DFT results

[PET-MAD-S 1.6+D3(BJ) (machine-learned potential)] rhombohedral BGaP2 (space group No. 160), +3% uniaxial deformation along [1-100]: elastic strain energy = 7.931 meV atom⁻¹, longitudinal stress in uniaxial tension (+) or compression (−) = 5.376 GPa